{"formula": "Ga4GeN5", "sg": "I-4", "case": "(231) surface", "xc": "r²SCAN+rVV10", "specific surface energy [J m⁻²]": 1.2}
{"formula": "1T'''-MoS2", "sg": "P31m", "case": "(10-10) surface plane", "xc": "r²SCAN+rVV10", "specific surface energy [J m⁻²]": 0.7}
{"formula": "STa", "sg": "P-6m2", "case": "(0001) surface plane", "xc": "r2SCAN meta-GGA", "specific surface energy [J m⁻²]": 0.6}
{"formula": "C4Mo3Re2", "sg": "R3m", "case": "(10-14) surface plane", "xc": "r2SCAN meta-GGA", "specific surface energy [J m⁻²]": 3.2}
{"formula": "LaBi2Te4I", "sg": "R3m", "case": "(01-18) surface", "xc": "r²SCAN+rVV10", "specific surface energy [J m⁻²]": 0.5}
{"formula": "TlSn2Br5", "sg": "I4/mcm", "case": "(102) surface", "xc": "r2SCAN meta-GGA", "specific surface energy [J m⁻²]": 0.1}
{"formula": "Bi8Zr3Ti5O28", "sg": "P1", "case": "(100) surface", "xc": "r2SCAN meta-GGA", "specific surface energy [J m⁻²]": 0.7}
{"formula": "Ba4InO", "sg": "Cmcm", "case": "(010) surface plane", "xc": "r²SCAN+rVV10", "specific surface energy [J m⁻²]": 0.4}
{"formula": "CuNi2Sn3Zr3", "sg": "P3m1", "case": "(10-12) surface plane, no spin", "xc": "r2SCAN meta-GGA", "specific surface energy [J m⁻²]": 1.7}
{"formula": "B4LaMn", "sg": "Cmmm", "case": "(221) surface plane", "xc": "r2SCAN meta-GGA", "specific surface energy [J m⁻²]": 1.8}
{"formula": "LaNa2S4Sb", "sg": "C2", "case": "(001) surface plane", "xc": "r²SCAN+rVV10", "specific surface energy [J m⁻²]": 0.5}
{"formula": "NaMgF3", "sg": "Pnma", "case": "(100) surface", "xc": "r2SCAN meta-GGA", "specific surface energy [J m⁻²]": 0.8}
{"formula": "C2Re2W", "sg": "P6_3/mmc", "case": "(20-21) surface plane", "xc": "r2SCAN meta-GGA", "specific surface energy [J m⁻²]": 3.8}
{"formula": "InMg4", "sg": "I4/m", "case": "(121) surface plane", "xc": "r2SCAN meta-GGA", "specific surface energy [J m⁻²]": 0.6}
{"formula": "CdZn2As2", "sg": "I41/acd", "case": "(110) surface", "xc": "r2SCAN meta-GGA", "specific surface energy [J m⁻²]": 0.5}
{"formula": "GeSnTe2", "sg": "R3m", "case": "(10-17) surface plane", "xc": "r2SCAN meta-GGA", "specific surface energy [J m⁻²]": 0.2}
{"formula": "GaN", "sg": "Fm-3c", "case": "(100) surface plane", "xc": "r2SCAN meta-GGA", "specific surface energy [J m⁻²]": 0.8}
{"formula": "wurtzite SZn", "case": "(10-10) surface plane", "xc": "r2SCAN meta-GGA", "specific surface energy [J m⁻²]": 0.5}
{"formula": "CuInP4", "sg": "F222", "case": "(010) surface plane", "xc": "r2SCAN meta-GGA", "remark": "may be polar", "specific surface energy [J m⁻²]": 0.9}
{"formula": "Ag2PS3", "sg": "P2_1/c", "case": "(013) surface plane", "xc": "r2SCAN meta-GGA", "specific surface energy [J m⁻²]": 0.3}
{"formula": "GdFePd6", "sg": "Fm-3m", "case": "(110) surface", "xc": "r2SCAN meta-GGA", "specific surface energy [J m⁻²]": 1.5}
{"formula": "Hf2N4Si", "sg": "Fd-3m", "case": "(100) surface plane", "xc": "r2SCAN meta-GGA", "specific surface energy [J m⁻²]": 1.5}
{"formula": "CoPt", "sg": "Pmma", "case": "(100) surface plane", "xc": "r2SCAN meta-GGA", "specific surface energy [J m⁻²]": 1.9}
{"formula": "Fe16MnSi8Ti7", "sg": "R3m", "case": "(0001) surface plane", "xc": "r2SCAN meta-GGA", "specific surface energy [J m⁻²]": 2.6}
{"formula": "BeGaAsTe", "sg": "P3m1", "case": "(10-10) surface", "xc": "r²SCAN+rVV10", "specific surface energy [J m⁻²]": 0.7}
{"formula": "chalcopyrite As2BeGe", "case": "(111) surface plane", "xc": "r²SCAN+rVV10", "remark": "may be polar", "specific surface energy [J m⁻²]": 1.2}
{"formula": "CaO2", "sg": "Immm", "case": "(110) surface plane", "xc": "r2SCAN meta-GGA", "specific surface energy [J m⁻²]": 0.6}
{"formula": "La2Ga3AlN6", "sg": "P1", "case": "(1-10) surface", "xc": "GGA-PBEsol", "specific surface energy [J m⁻²]": 1.3}
{"formula": "La4Sn3GeO14", "sg": "R-3m", "case": "(0001) surface", "xc": "r2SCAN meta-GGA", "specific surface energy [J m⁻²]": 1.3}
{"formula": "InMg2N4Sb", "sg": "I-42m", "case": "(110) surface plane", "xc": "r2SCAN meta-GGA", "remark": "may be polar", "specific surface energy [J m⁻²]": 2.0}
{"formula": "Zn5(NH3)2(NO3)2(OH)8", "sg": "C2/m", "case": "(110) surface", "xc": "r²SCAN+rVV10", "specific surface energy [J m⁻²]": 0.4}
{"formula": "CdSe3Zn2", "sg": "Cmc2_1", "case": "(010) surface plane", "xc": "r²SCAN+rVV10", "specific surface energy [J m⁻²]": 0.5}